Q: What does ωB97X-D3(BJ) give for the gas-phase oxidative addition RhH(PF3)3 + HI → RhH2I(PF3)3?
A: The Hirshfeld charge at the Rh center of the product is 0.06 e.